DFT results

Q: What does r²SCAN+rVV10 give for the band of the twist of CH2 bonded to C and N (mixed with the rock of CH3 bonded to C; the lower in wavenumber of 2 such; one mode per cell) at the reacting site after the step O-H* + Hf(NEtMe)4 → O-Hf(NEtMe)3* + HNEtMe on α-cristobalite SiO2(101) with 4.9 single silanols per nm² (1.6 nm² cell) (remark: not checked against measurements; the product may have lower forms)?
A: The per-cell infrared absorption intensity for light polarized normal to the surface is 0.7 km/mol.

Q: What does r²SCAN+rVV10 give for the band of the rock of SiH2 bonded to Si (mixed with the wag of SiH2 bonded to Si; one mode per cell) at the reacting site after the step Si2H6(g) → Si2H5* + H* (at the two atoms of one dimer (bare Si and bare Ge)) on bare Si(001)-2×1 (2.4 nm² cell) (remark: not checked against measurements; this method's intensities are noisy on Si and Ge, and weak ones by twofold or more; the product may have lower forms)?
A: The per-cell infrared absorption intensity for light polarized normal to the surface is 12 km/mol.

Q: What does rev-vdW-DF2 give for the band of the Hf-Cl stretch of Cl bonded to Hf (the lower in wavenumber of 2 such; one mode per cell) at the reacting site after the step O-H* + HfCl4 → O-HfCl3* + HCl on Ge(100)-(2×1) with 0.5 ML OH and 0.5 ML H (one of each on every dimer, OH all on one side of the row) (1.3 nm² cell) (remark: not checked against measurements; the product may have lower forms)?
A: The per-cell infrared absorption intensity for light polarized normal to the surface is 1.3 km/mol.

Q: What does rev-vdW-DF2 give for the band of the antisymmetric N-H stretch of weakly hydrogen-bonded NH2 bonded to Al (2 modes per cell) at the reacting site before the step N-H* + SiMe3(NMe2) → N-SiMe3* + HNMe2 on (NH2 + H)/AlN(10-10) at full coverage (one NH2 atop each surface Al, one H atop each surface N) (0.9 nm² cell) (remark: not checked against measurements)?
A: The per-cell infrared absorption intensity for light polarized normal to the surface is 0.7 km/mol.

Q: What does r²SCAN+rVV10 give for the band of the antisymmetric N-H stretch of weakly hydrogen-bonded NH2 bonded to Si (2 modes per cell) at the reacting site before the step N-H* + SiMe2(NMe2)2 → N-SiMe(NMe2)2* + CH4 on β-Si3N4(0001) surface terminated with 6.0 NH2 and 6.0 NH per nm² (1.5 nm² cell) (remark: not checked against measurements)?
A: The per-cell infrared absorption intensity for light polarized normal to the surface is 7.3 km/mol.

Task: estimate the rev-vdW-DF2 result for the band of the Hf-O stretch of OH bonded to two Hf (mixed with the skeletal bend at Hf bonded to two Cl and four O; one mode per cell) at the reacting site after the step O-HfCl3* + H2O → O-HfCl2(OH)* + HCl (earlier: HfCl4 binds at O-H and loses Cl as HCl) on OH-covered monoclinic HfO2(-111) (2.3 terminal OH nm⁻², 2.3 bridging OH nm⁻²) (1.3 nm² cell) (remark: not checked against measurements; the product may have lower forms; less sure, as it couples to atoms that were held).
Answer: per-cell infrared absorption intensity for light polarized normal to the surface 17 km/mol

Q: What does rev-vdW-DF2 give for the band of the Al-N stretch of N bonded to Al and two C (mixed with the motion of the slab's own bonds; one mode per cell) at the reacting site after the step SiMe3(NMe2) → SiMe3* + NMe2* on clean α-Al2O3(0001) surface (1.4 nm² cell) (remark: not checked against measurements; the product may have lower forms)?
A: The per-cell infrared absorption intensity for light polarized normal to the surface is 11 km/mol.